DFT results

compound; case; theory; remark; result
Ru in place of one Al atom in the top plane of the Al-terminated Al3Ti(110) surface; -; BEEF-vdW on rescaled rev-vdW-DF2 geometries; the same calculation in rev-vdW-DF2 missed its lab check on pure metals; "substitution energy (Ru taken from solid Ru, Al returned to solid Al) 0.58 eV; segregation energy (from the like site 5.4 Å deep, negative if this site is favored) 0.27 eV"
one As-for-Si substitution 0.6 Å deep in C54-type TiSi₂(111) with Si termination; axes a < b < c; RPBE on rescaled rev-vdW-DF2 geometries; "the same calculation in rev-vdW-DF2 missed its lab check on pure metals; the clean surface is partly reconstructed"; "substitution energy (As taken from gaseous AsH3 minus 3/2 H2, Si returned to solid Si) -0.93 eV; segregation energy (from the like site 4.4 Å deep, negative if this site is favored) -0.76 eV"
NiSi₂(111) slab with one Ru atom substituted at the Ni site 3.8 Å below its Si-terminated surface; -; r2SCAN+rVV10 on rescaled rev-vdW-DF2 geometries; the same calculation in rev-vdW-DF2 missed its lab check on pure metals; substitution energy (Ru taken from solid Ru, Ni returned to ferromagnetic solid Ni) -0.35 eV
ZrSi₂(021) slab with one Br atom substituted at the Zr site 4.3 Å below its Si-terminated surface; axes c < a < b, Br relaxes off the site; RPBE on rescaled rev-vdW-DF2 geometries; "the same calculation in rev-vdW-DF2 missed its lab check on pure metals; metastable, as a structure with a displaced host atom lies lower"; substitution energy (Br taken from gaseous HBr minus ½ H2, Zr returned to solid Zr) 6.54 eV
Ti in place of one Co atom 3.0 Å below the Co/Si-terminated CoSi(100) surface; -; rev-vdW-DF2; "this method missed its lab check on pure metals; the clean slab may be magnetic"; substitution energy (Ti taken from solid Ti, Co returned to ferromagnetic solid Co) 0.85 eV
Al/Co-terminated CoAl(110) with one Co atom 2.1 Å below the surface replaced by Ru; -; rev-vdW-DF2; this method missed its lab check on pure metals; "substitution energy (Ru taken from solid Ru, Co returned to ferromagnetic solid Co) 0.05 eV; segregation energy (from the like site 4.1 Å deep, negative if this site is favored) 0.11 eV"
Ni/Si-terminated NiSi(111) with one Si atom 0.3 Å below the surface replaced by Ti; axes b < a < c, Ti relaxes off the site; RPBE on rescaled rev-vdW-DF2 geometries; the same calculation in rev-vdW-DF2 missed its lab check on pure metals; "substitution energy (Ti taken from solid Ti, Si returned to solid Si) 0.01 eV; segregation energy (from the like site 4.9 Å deep, negative if this site is favored) -0.49 eV"
substitutional Cl at a site 0.7 Å below the Ru(10-10) surface; Cl relaxes off the site; BEEF-vdW on rescaled rev-vdW-DF2 geometries; the same calculation in rev-vdW-DF2 missed its lab check on pure metals; "substitution energy (Cl taken from gaseous HCl minus ½ H2, Ru returned to solid Ru) -0.08 eV; segregation energy (from the like site 4.6 Å deep, negative if this site is favored) -4.64 eV"
substitutional Zn at a site 4.4 Å below the W(110) surface; -; rev-vdW-DF2; this method missed its lab check on pure metals; substitution energy (Zn taken from solid Zn, W returned to solid W) 1.13 eV
Rh in place of one Si atom in the top plane of the Si-terminated CoSi2(111) surface; Rh relaxes off the site; r2SCAN+rVV10 on rescaled rev-vdW-DF2 geometries; "the same calculation in rev-vdW-DF2 missed its lab check on pure metals; the thin clean slab is slightly more stable with its upper planes slid"; "substitution energy (Rh taken from solid Rh, Si returned to solid Si) 0.17 eV; segregation energy (from the like site 6.1 Å deep, negative if this site is favored) -0.22 eV"
substitutional O at a top-layer Si site of the Si-terminated tetragonal MoSi₂(112) surface; O relaxes off the site; rev-vdW-DF2; this method missed its lab check on pure metals; "substitution energy (O taken from gaseous H2O minus H2, Si returned to solid Si) 0.08 eV; segregation energy (from the like site 4.4 Å deep, negative if this site is favored) -3.32 eV"
substitutional Ta on the Si site 3.5 Å below the Ni-terminated δ-Ni₂Si(100) surface; axes b < a < c; r2SCAN+rVV10 on rescaled rev-vdW-DF2 geometries; "the same calculation in rev-vdW-DF2 missed its lab check on pure metals; the clean slab may be magnetic; metastable, as a structure with a displaced host atom lies lower"; substitution energy (Ta taken from solid Ta, Si returned to solid Si) 1.80 eV